Computed values

| Crystal | Symmetry | Case | Functional | Result |
|---|---|---|---|---|
| rhombohedral Ga₂Al₃As₄P | No. 160 | - | PBEsol | minimum optical phonon frequency ω_min at the Γ point (imaginary modes negative) 48.74 cm^-1 |
| trigonal TiV₂S₃Se₃ | No. 156 | - | r²SCAN+D3(BJ) | minimum optical phonon frequency ω_min at the Γ point (imaginary modes negative) 29.27 cm^-1 |
| orthorhombic Cu₂TiTe₃ | No. 44 | - | PBEsol | minimum optical phonon frequency ω_min at the Γ point (imaginary modes negative) 31.22 cm^-1 |
| rhombohedral Cd₂Zn₃SSe₄ | No. 160 | -4.5% biaxial strain in the (11-20) plane, other dimensions held | PET-OMat-S+D3(BJ) (machine-learned potential) | minimum optical phonon frequency ω_min at the Γ point (imaginary modes negative) 14.07 cm^-1 |
| β-MgAgSb | P4/nmm | - | WC | minimum optical phonon frequency ω_min at the Γ point (imaginary modes negative) 49.46 cm^-1 |
| tetragonal Sr₃MgAg₂ | No. 123 | - | PET-MAD-S 1.6 (machine-learned potential) | minimum optical phonon frequency ω_min at the Γ point (imaginary modes negative) 48.97 cm^-1 |
| tetragonal ScRh₂Ag | No. 123 | - | PBEsol | minimum optical phonon frequency ω_min at the Γ point (imaginary modes negative) 114.8 cm^-1; phonon-limited in-plane resistivity ρab at 300 K 24.81 uOhm cm; phonon-limited electrical resistivity ρc at 300 K 29.04 uOhm cm; electron-phonon coupling strength λ 0.484; electron mean free path at 300 K 3.220 nm |
| orthorhombic Nb₄Ni | No. 69 | at 4 GPa | PBEsol | minimum optical phonon frequency ω_min at the Γ point (imaginary modes negative) 77.16 cm^-1 |
| trigonal Al₂BP₃ | No. 156 | at 3 GPa | PBEsol | minimum optical phonon frequency ω_min at the Γ point (imaginary modes negative) 81.86 cm^-1; isotropic average of the lattice thermal conductivity tensor at 300 K 34.08 W/(m K); κL perpendicular to c at 300 K 35.85 W/(m K); lattice thermal conductivity κL along c at 300 K 30.54 W/(m K); average lattice thermal conductivity of the isotopically pure crystal at 300 K 34.26 W/(m K) |
| orthorhombic ordered Ba₀.₅Sr₀.₅ | No. 65 | - | SG4 | minimum optical phonon frequency ω_min at the Γ point (imaginary modes negative) 29.72 cm^-1 |
| tetragonal Ta₂VNi | No. 123 | - | vdW-DF3-opt1 | minimum optical phonon frequency ω_min at the Γ point (imaginary modes negative) 99.36 cm^-1 |
| monoclinic Ti₁₀CdIn | No. 12 | -1% uniaxial strain along [100] | r2SCAN | minimum optical phonon frequency ω_min at the Γ point (imaginary modes negative) 75.43 cm^-1 |
| AgLi2PS4 | I-42m | +6.75% shear strain between [100] and [001] | r2SCAN | minimum optical phonon frequency ω_min at the Γ point (imaginary modes negative) 53.24 cm^-1 |
| tetragonal Ca₂PtSe | No. 123 | - | PBEsol | minimum optical phonon frequency ω_min at the Γ point (imaginary modes negative) 39.92 cm^-1 |
| V2PdN | R3m | - | PBEsol | minimum optical phonon frequency ω_min at the Γ point (imaginary modes negative) 115.5 cm^-1; phonon-limited in-plane resistivity ρab at 300 K 19.16 uOhm cm; phonon-limited electrical resistivity ρc at 300 K 34.05 uOhm cm; electron-phonon coupling strength λ 0.330; electron mean free path at 300 K 5.449 nm |
| LaNiCu2 | R-3m | - | SevenNet-0 (machine-learned potential) | minimum optical phonon frequency ω_min at the Γ point (imaginary modes negative) 79.53 cm^-1 |
| tetragonal Ti₂Pt | No. 139 | - | HISS+SOC | minimum optical phonon frequency ω_min at the Γ point (imaginary modes negative) 149.1 cm^-1 |
| LuScTa2O8 | C2 | on the lattice of YLuTa2O8 | PBEsol | minimum optical phonon frequency ω_min at the Γ point (imaginary modes negative) 92.16 cm^-1; ⟨ε∞⟩ 5.054; long-wavelength refractive index n∞ averaged over polarisation directions 2.248 |
| orthorhombic Hf₂AlSi₂ | No. 71 | +0.8% biaxial strain in the (010) plane | PBEsol | minimum optical phonon frequency ω_min at the Γ point (imaginary modes negative) 91.09 cm^-1 |
| orthorhombic ordered VGe₀.₅Sn₀.₅ | No. 25 | - | r2SCAN | minimum optical phonon frequency ω_min at the Γ point (imaginary modes negative) -139.8 cm^-1 |
| RhIn6 | P4/mmm | - | PBEsol | minimum optical phonon frequency ω_min at the Γ point (imaginary modes negative) 33.32 cm^-1 |
| trigonal Sc₃C₂ | No. 164 | - | MACE-MPA-0 (machine-learned potential) | minimum optical phonon frequency ω_min at the Γ point (imaginary modes negative) 131.8 cm^-1 |
| trigonal WSi₅C₆ | No. 156 | - | PBEsol | minimum optical phonon frequency ω_min at the Γ point (imaginary modes negative) 73.64 cm^-1 |
| monoclinic NaO₂F₂ | No. 12 | - | AM05 | minimum optical phonon frequency ω_min at the Γ point (imaginary modes negative) 39.05 cm^-1 |